DFT results

Within RPBE on rescaled rev-vdW-DF2 geometries, Si in place of one Mo atom in the top plane of the stepped Mo(321) surface (remark: the same calculation in rev-vdW-DF2 missed its lab check on pure metals) is found to have a formation energy of substitutional Si on the Mo site (referenced to the elemental solids) of -1.83 eV and an impurity segregation energy, E(this site) − E(same site type 4.0 Å deep) of -1.48 eV. Within rev-vdW-DF2, O in place of one Si atom in the top plane of the Ru/Si-terminated CsCl-type RuSi(110) surface (O relaxes off the site) (remark: this method missed its lab check on pure metals; metastable, as the impurity lies lower away from the site) is found to have an O_Si defect formation energy with chemical potentials from gas-phase H2O minus H2 for O and the elemental solid for Si of 2.15 eV and an impurity segregation energy, E(this site) − E(same site type 4.2 Å deep) of -1.30 eV. Cu substituting for one Ir atom 4.6 Å beneath the stepped Ir(211) surface was studied in r²SCAN+rVV10 on rescaled rev-vdW-DF2 geometries (remark: the same calculation in rev-vdW-DF2 missed its lab check on pure metals), where its formation energy of substitutional Cu on the Ir site (referenced to the elemental solids) equals 0.53 eV. Ni/Si-terminated NiSi(010) with one Si atom 1.6 Å below the surface replaced by C (axes b < a < c) was studied in RPBE on rescaled rev-vdW-DF2 geometries (remark: the same calculation in rev-vdW-DF2 missed its lab check on pure metals; metastable, as a structure with a displaced host atom lies lower), where its energy cost of replacing one silicon atom by carbon, relative to gaseous CH4 less 2 H2 and to solid silicon equals 4.12 eV and its impurity segregation energy, E(this site) − E(same site type 5.0 Å deep) equals -0.39 eV. Co/Si-terminated CoSi(100) with one Si atom 4.4 Å below the surface replaced by H (H sits at the side of the vacancy, whose formation is included) was studied in BEEF-vdW on rescaled rev-vdW-DF2 geometries (remark: the same calculation in rev-vdW-DF2 missed its lab check on pure metals; the clean slab may be magnetic), where its substitution energy (H taken from gaseous ½ H2, Si returned to solid Si) equals 2.29 eV. Within BEEF-vdW on rescaled rev-vdW-DF2 geometries, substitutional In on one Si site 3.1 Å below the Si-terminated C54-TiSi2(111) surface (axes a < b < c) (remark: the same calculation in rev-vdW-DF2 missed its lab check on pure metals; the clean surface is partly reconstructed) is found to have a ΔE for host + InH3(g) → host with In in place of one Si + 3/2 H2(g) + Si(s) of -0.27 eV and an impurity segregation energy, E(this site) − E(same site type 4.4 Å deep) of -0.14 eV. Within BEEF-vdW on rescaled rev-vdW-DF2 geometries, In-substituted Cu(111) (one host atom replaced in the top layer) (remark: the same calculation in rev-vdW-DF2 missed its lab check on pure metals) is found to have a ΔE for host + InH3(g) → host with In in place of one Cu + 3/2 H2(g) + Cu(s) of -2.61 eV and an impurity segregation energy, E(this site) − E(same site type 4.1 Å deep) of -1.01 eV. Within r²SCAN+rVV10 on rescaled rev-vdW-DF2 geometries, As in place of one Ru atom in the top plane of the Ru(0001) surface (remark: the same calculation in rev-vdW-DF2 missed its lab check on pure metals) is found to have a ΔE for host + AsH3(g) → host with As in place of one Ru + 3/2 H2(g) + Ru(s) of -2.23 eV and an impurity segregation energy, E(this site) − E(same site type 4.2 Å deep) of -2.41 eV.